With r²SCAN, we obtain for WMoSi4 in P4/mmm a density of 8.11 g/cm³, an energy above competing phases of 0 meV/atom, a cohesive energy of 5.77 eV/atom and a states at Fermi level of 0.07 per eV per atom.

Calculations on tetragonal MgBeSi₂P₄ in I4̄, #82 with r²SCAN yield a density of 2.36 g/cm³, an energy above competing phases of 54 meV/atom and a cohesive energy of 3.98 eV/atom.

Calculations on tetragonal Ta₄NbC₄ in I4/m, #87 with r²SCAN yield a density of 13.12 g/cm³, an energy above competing phases of 11 meV/atom, a cohesive energy of 8.34 eV/atom and a states at Fermi level of 0.33 per eV per atom.

In the lab, Sn (white, I41/amd) shows a density of 7.265 g/cm³. Calculations on bct Sn in I4/mmm, #139 with r²SCAN yield a density of 7.22 g/cm³, an energy above competing phases of 241 meV/atom and a states at Fermi level of 0.50 per eV per atom.

Calculations on NbTe4 in P4/mcc with r²SCAN+rVV10 yield a density of 6.80 g/cm³, an energy above competing phases of 18 meV/atom, a cohesive energy of 3.72 eV/atom and a states at Fermi level of 0.29 per eV per atom.

In experiments on Fe3P (I-4), the density is 7.11 g/cm³ (Fe3P type). Calculations on schreibersite (Fe₃P) with r²SCAN yield a density of 7.25 g/cm³, an energy above competing phases of -25 meV/atom, a cohesive energy of 4.61 eV/atom and a states at Fermi level of 0.49 per eV per atom.

Calculations on ZnBe2Te3 in Cc with r²SCAN yield a density of 5.26 g/cm³, an energy above competing phases of 9 meV/atom and a cohesive energy of 3.13 eV/atom.

With r²SCAN, we obtain for cubic Ca₃Ir₄Ge₄ in I4̄3m, #217 a density of 8.98 g/cm³, an energy above competing phases of 0 meV/atom, a cohesive energy of 5.31 eV/atom and a states at Fermi level of 0.60 per eV per atom.

Calculations on rhombohedral YScS₂ in R3̄m, #166 with r²SCAN yield a density of 4.24 g/cm³, an energy above competing phases of 20 meV/atom and a states at Fermi level of 0.49 per eV per atom.

As measured, FeSi (P213) has a density of 6.1 g/cm³ (300 K). With r²SCAN, we obtain for naquite (FeSi) a density of 6.35 g/cm³, an energy above competing phases of -18 meV/atom, a cohesive energy of 4.94 eV/atom and a states at Fermi level of 0.33 per eV per atom.

With r²SCAN+rVV10, we obtain for cubic AcAs in Fm3̄m, #225 a density of 7.59 g/cm³, an energy above competing phases of -429 meV/atom and a cohesive energy of 5.23 eV/atom.

With optB86b-vdW, we obtain for GeH3Cl in Cmc21 a density of 2.31 g/cm³ and an energy above competing phases of 86 meV/atom.

With r²SCAN, we obtain for orthorhombic Au₅ZnIn in Cmcm, #63 a density of 15.24 g/cm³, an energy above competing phases of 23 meV/atom, a cohesive energy of 3.14 eV/atom and a states at Fermi level of 0.25 per eV per atom.

In experiments on LiGeTe2 (triclinic), the density is 4.9 g/cm³ (X-ray density). With r²SCAN, we obtain for LiGeTe2 in P-1 a density of 4.73 g/cm³, an energy above competing phases of -15 meV/atom and a cohesive energy of 2.99 eV/atom.

With r²SCAN+D4, we obtain for orthorhombic ZrBi in Cmcm, #63 a density of 9.90 g/cm³, an energy above competing phases of -52 meV/atom and a states at Fermi level of 0.62 per eV per atom.

Calculations on tetragonal CaRhBi₂ in P4/nmm, #129 with r²SCAN yield a density of 9.00 g/cm³, an energy above competing phases of 30 meV/atom, a cohesive energy of 3.57 eV/atom and a states at Fermi level of 0.45 per eV per atom.

In experiments on MgSiO3 (Pbca), the density is 3.2 g/cm³ (enstatite, 298 K). With r²SCAN, we obtain for enstatite (MgSiO₃) a density of 3.21 g/cm³, an energy above competing phases of -6 meV/atom and a cohesive energy of 6.05 eV/atom.

Calculations on monoclinic BaBS₃ in P2₁/c, #14 with r²SCAN+rVV10 yield a density of 3.02 g/cm³, an energy above competing phases of 64 meV/atom and a cohesive energy of 4.83 eV/atom.

Calculations on monoclinic Li₃Nb₁₂O₃₁ in Pm, #6 with r²SCAN yield a density of 4.60 g/cm³, an energy above competing phases of 78 meV/atom and a cohesive energy of 6.48 eV/atom.

With r²SCAN+U, we obtain for triclinic SrCaMn(PO₄)₂ in P1̄, #2 a density of 3.69 g/cm³ and an energy above competing phases of 16 meV/atom.

With r²SCAN+rVV10, we obtain for cubic PtInGe in F4̄3m, #216 a density of 10.64 g/cm³, an energy above competing phases of 58 meV/atom, a cohesive energy of 4.66 eV/atom and a states at Fermi level of 0.32 per eV per atom.

With r²SCAN+U+rVV10, we obtain for rhombohedral Ti₈O₁₃ in R3̄, #148 a density of 3.91 g/cm³ and an energy above competing phases of 38 meV/atom.

Calculations on rhombohedral Ca₄S₃ in R3̄m, #166 with rev-vdW-DF2 yield a density of 2.39 g/cm³, an energy above competing phases of 42 meV/atom and a states at Fermi level of 0.24 per eV per atom.

Calculations on Na4GaAl2Si3O12I in Cc with r²SCAN yield a density of 2.79 g/cm³, an energy above competing phases of 0 meV/atom and a cohesive energy of 5.50 eV/atom.